Task: estimate the LDA result for BrCr$_2$ITe$_2$ (Pmm2, no. 25) (AFM, alternating (110) planes) (remark: doubtful: it includes the strain energy of another functional's geometry).
Answer: energy relative to the FM-initialized state 75.76 meV per Cr atom

Q: What does PBEsol give for Cr2Pd3Pt3 (Fmmm) (spins alternating (001) planes) (remark: doubtful)?
A: The energy relative to the FM-initialized state is 123.8 meV per Cr atom.

Task: estimate the r²SCAN-L result for Cl$_2$CrF$_4$La (I4/mmm, no. 139) (nonmagnetic calculation) (remark: doubtful: it includes the strain energy of another functional's geometry).
Answer: energy relative to the FM-initialized state 2548 meV per Cr atom

Q: What does PBEsol give for AuCrPt$_6$ (P4/mmm, no. 123) (AFM, alternating (001) planes) (remark: doubtful)?
A: The energy relative to the FM-initialized state is -10.55 meV per Cr atom.

Task: estimate the optB88-vdW result for β-CrO$_4$P (AFM, alternating (110) planes) (remark: doubtful: it includes the strain energy of another functional's geometry).
Answer: energy relative to the FM-initialized state -8.08 meV per Cr atom

Task: estimate the PBEsol result for CrF$_6$Pt (P$\bar{1}$, no. 2) (AFM, alternating (100) planes) (remark: doubtful).
Answer: energy relative to the FM-initialized state 84.65 meV per Cr atom

Q: What does r2SCAN give for CrNbO$_6$Sr$_2$ (C2/m, no. 12) (nonmagnetic calculation) (remark: doubtful: it includes the strain energy of another functional's geometry)?
A: The energy relative to the FM-initialized state is 2090 meV per Cr atom.

Q: What does PBEsol give for Ag$_2$CrPt$_9$ (P4/mmm, no. 123) (AFM, alternating (110) planes) (remark: doubtful)?
A: The energy relative to the FM-initialized state is -3.89 meV per Cr atom.

Task: estimate the LDA+U result for cubic double perovskite CrO$_6$Sr$_2$Ta (nonmagnetic calculation) (remark: doubtful: it includes the strain energy of another functional's geometry).
Answer: energy relative to the FM-initialized state 3806 meV per Cr atom

Q: What does r2SCAN give for Cr$_2$Hf$_3$In$_3$ (Immm, no. 71) (AFM, alternating (001) planes) (remark: doubtful: it includes the strain energy of another functional's geometry)?
A: The energy relative to the FM-initialized state is 47.96 meV per Cr atom.

Task: estimate the LAK result for CrNbF6 (P4/mmm) (no spin) (remark: doubtful: it includes the strain energy of another functional's geometry).
Answer: energy relative to the FM-initialized state 3287 meV per Cr atom

Task: estimate the r2SCAN result for Sr2Cr2O5 (Pmmm) (no spin) (remark: doubtful: the run may have ended in a false, metastable or unconverged electronic or spin state).
Answer: energy relative to the FM-initialized state 967.4 meV per Cr atom

Task: estimate the vdW-DF-cx result for CrLi$_2$O$_4$Rb (I$\bar{4}$2m, no. 121) (AFM, alternating (001) planes) (remark: doubtful: it includes the strain energy of another functional's geometry).
Answer: energy relative to the FM-initialized state -0.64 meV per Cr atom

Q: What does r2SCAN give for CrSe$_4$Zn$_3$ (P$\bar{4}$3m, no. 215) (AFM, alternating (001) planes) (remark: doubtful: it includes the strain energy of another functional's geometry)?
A: The energy relative to the FM-initialized state is 29.54 meV per Cr atom.

Task: estimate the LDA result for CrIBr2 (C2) (spins alternating (100) planes) (remark: doubtful: it includes the strain energy of another functional's geometry).
Answer: energy relative to the FM-initialized state 23.71 meV per Cr atom

Q: What does r2SCAN give for Ca$_2$CrO$_4$ (I4/mmm, no. 139) (AFM, alternating (101) planes) (remark: doubtful: it includes the strain energy of another functional's geometry)?
A: The energy relative to the FM-initialized state is -21.89 meV per Cr atom.

Q: What does r2SCAN give for AlCr$_2$InSe$_6$ (Cm, no. 8) (nonmagnetic calculation) (remark: doubtful: it includes the strain energy of another functional's geometry)?
A: The energy relative to the FM-initialized state is 2233 meV per Cr atom.

Task: estimate the LDA result for ScCrO4 (I41/amd) (spins alternating (001) planes) (remark: doubtful: it includes the strain energy of another functional's geometry).
Answer: energy relative to the FM-initialized state 26.66 meV per Cr atom

Task: estimate the HISS result for CrHfNaTe$_4$ (Cm, no. 8) (AFM, alternating (010) planes) (remark: doubtful: it includes the strain energy of another functional's geometry).
Answer: energy relative to the FM-initialized state -0.78 meV per Cr atom

Q: What does MS1 give for CrHf$_2$Si$_2$ (C2/m, no. 12) (AFM, alternating (010) planes) (remark: doubtful: it includes the strain energy of another functional's geometry)?
A: The energy relative to the FM-initialized state is 31.83 meV per Cr atom.

Q: What does LDA give for BaCrF6 (R-3m) (spins alternating (10-11) planes) (remark: doubtful: it includes the strain energy of another functional's geometry)?
A: The energy relative to the FM-initialized state is 8.78 meV per Cr atom.

Task: estimate the vdW-DF-C09 result for Cr$_2$GaN (R3m, no. 160) (nonmagnetic calculation) (remark: doubtful: it includes the strain energy of another functional's geometry).
Answer: energy relative to the FM-initialized state 1.35 meV per Cr atom

Task: estimate the r2SCAN result for CrPd$_8$ (I4/mmm, no. 139) (AFM, alternating (101) planes) (remark: doubtful: it includes the strain energy of another functional's geometry).
Answer: energy relative to the FM-initialized state -43.35 meV per Cr atom

Q: What does HSE06 give for CrGaSe$_3$ (P2$_1$/m, no. 11) (AFM, alternating (010) planes) (remark: doubtful: it includes the strain energy of another functional's geometry)?
A: The energy relative to the FM-initialized state is 16.55 meV per Cr atom.